DFT results

At the r²SCAN+U level, Sr3VO5 (C2/m) shows a total magnetic moment per atom of 0.0 μ_B/atom.

At the DFT (r2SCAN) level, Eu2Y2Se5 (C2/m) shows a volume per atom of 29 Å^3/atom.

At the r²SCAN+rVV10 level, FeAuF5 (C2/c) shows a volume per atom of 14 Å^3/atom.

According to DFT (r2SCAN), Co3B (Pnma) has an E_form of -0.1 eV/atom.

At the r²SCAN+rVV10 level, BaTi2Se5 (P2_1/m) shows a density of 5.27 g cm⁻³, an E_compound − E_competing phases of 9 meV per atom, a cohesive energy of the solid of 4.78 eV/atom and a Fermi-level density of states of 0.20 per eV per atom.

At the DFT (r2SCAN) level, Fe2OsAl (F-43m) shows a volume per atom of 13 Å^3/atom.

At the r²SCAN+rVV10 level, Ti2SnO5 (P2_1) shows a density of 4.82 g cm⁻³, an E_compound − E_competing phases of 51 meV per atom and a cohesive energy of the solid of 6.29 eV/atom.

At the hybrid DFT (HSE06) level, MgBe3O4 (Pna2_1) shows a modulus of elasticity (HSE06) of 296 GPa, a shear modulus (HSE06) of 119 GPa, a HSE06 bulk modulus of 194 GPa and a ratio of Young's modulus to density of 96.1 GPa cm³/g.

According to DFT-PBEsol, Ti4NbAl (P3m1) has an E_form of -0.1 eV/atom.

At the DFT (r2SCAN) level, Mn3ReN4 (I222) (remark: the magnetic order is undecided) shows a largest atomic magnetic moment of 3.56 Bohr magnetons, a μ_0M of 0.00 T, an unsigned degree of spin polarisation at E_F of 0.00 % and an energy of the lowest non-ferromagnetic order relative to the ferromagnetic state of -304 meV per magnetic atom.

At the PBEsol+DMFT at 600 K with a fixed double counting, paramagnetic level, LiTi2VN4 (I-4m2) (double counting: fixed, bands: pbesol, kelvin: 600) shows a DMFT gap in the paramagnetic phase of 0.0 eV, a m*/m_band (DMFT) of 1.37, a DMFT Sommerfeld coefficient C_el/T per formula unit of 9.6 mJ/(mol K²), a DMFT long-time local moment along one axis in the paramagnetic state, maximum over sites of 0.41 Bohr magnetons and a largest instantaneous local magnetic moment along one axis from DMFT of 1.74 Bohr magnetons.

At the r²SCAN+U level, CaFeO2 (C2/m) shows a B_0 of 124 GPa.

At the DFT (r2SCAN) level, Mg2HfMoCo4 (P4/mmm) shows a volume per atom of 14 Å^3/atom.

At the r²SCAN+rVV10 level, GeMoSe5 (P2_1/c) shows a density of 5.02 g cm⁻³, an E_compound − E_competing phases of 24 meV per atom and a cohesive energy of the solid of 3.80 eV/atom.

At the r²SCAN+rVV10 level, VCu3P2 (P4_2/mcm) shows a density of 6.13 g cm⁻³, an E_compound − E_competing phases of 113 meV per atom, a cohesive energy of the solid of 4.33 eV/atom and a Fermi-level density of states of 0.29 per eV per atom.

At the DFT (r2SCAN) level, LuAl3O6 (P4/nmm) shows a total magnetic moment per atom of 0.0 μ_B/atom.